Computed values

With r2SCAN ΔSCF, we obtain for chlorine at the carbon position neighboring a carbon-on-silicon antisite in 4H-carborundum (4H polytype, charge +1, on the C site with 4 Si at 1.88 to 1.90 Å and the Si site with 4 C at 1.88 to 1.89 Å, atom: Cl with 3 Si at 2.24 Å and 1 C at 2.65 Å, part of the defect) (remark: such values missed their lab check, which had only other elements) a Cl 2p core-level binding energy shift relative to substitutional Cl on the C site in charge state +3 of -1.29 eV, a Cl 2p BE shift due to initial-state effects, relative to the Cl-on-C defect at q = +3 of -1.41 eV and a final-state contribution to the Cl 2p core-level shift relative to Cl on the C site in charge state +3 of 0.12 eV.
Calculations on chlorine at the oxygen position neighboring carbon at the oxygen position in monoclinic gallia (charge +1, on the O site with 3 Ga at 1.84 to 1.94 Å, atom: Cl with 3 Ga at 2.27 to 2.42 Å and 5 O at 2.84 to 2.92 Å, part of the defect) with HSE06 ΔSCF on r2SCAN geometries (remark: such values missed their lab check, which had only other elements) yield a Cl 2p core-level binding energy shift relative to substitutional Cl on the O site in charge state +1 of -0.11 eV.